Calculated properties

SiCN2 (space group Pmn21), +3% biaxial strain in the (001) plane, other dimensions held
functional: PBEsol
static dielectric constant: 8.9

CuAl2S3Br (space group Cm)
functional: PBEsol
static dielectric constant: 7.6

Zn2GeSiSbP3 (space group P1)
functional: PBEsol
remark: doubtful
static dielectric constant: 15.4

RbCsBr2 (space group P-3m1), 2:2 superlattice
functional: r²SCAN
static dielectric constant: 5.0

BiVO5 (space group C2/c), (001) biaxial strain, ε = -0.75%
functional: PBEsol
remark: doubtful
static dielectric constant: 14.1

Ca3SrTe2S2 (space group Cmmm), (001) biaxial strain, ε = -1.5%
functional: r²SCAN
static dielectric constant: 21.3

InAl6N7 (space group R3m), +1% uniaxial strain along [0001]
functional: PBEsol
remark: doubtful
static dielectric constant: 9.4

PbTiO3 (space group P21/m), +3% biaxial strain in the (100) plane
functional: r²SCAN
static dielectric constant: 29.3
expt.: unstrained PbTiO3 (phase not stated): static permittivity 200 (approximate, ceramic with PbTiO3 main phase)

Zn2Be2TeS3 (space group Pm)
functional: SG4
static dielectric constant: 9.0

AcSCl (space group F-43m), -1% biaxial strain in the (111) plane
functional: PBEsol
static dielectric constant: 12.0

Al2Te2S (space group P1)
functional: PBEsol
remark: doubtful
static dielectric constant: 11.1

strontium metavanadate (space group C2/m)
functional: PBEsol
static dielectric constant: 11.4

TaAlPbSrO6 (space group F-43m)
functional: PBEsol
static dielectric constant: 68.9

YAlO3 (space group Pnma), +2.4% uniaxial strain along [100]
functional: r²SCAN
static dielectric constant: 16.7
expt.: unstrained YAlO3 (Pnma): static permittivity 16 (300 K, at 10 GHz)

rhombohedral AlBiO3 (space group R3c)
functional: r²SCAN
static dielectric constant: 47.3
expt.: static permittivity 94.2 (rhombohedral, ceramic, 298 K)

Hf2N2Se (space group P63/mmc)
functional: LDA
static dielectric constant: 21.3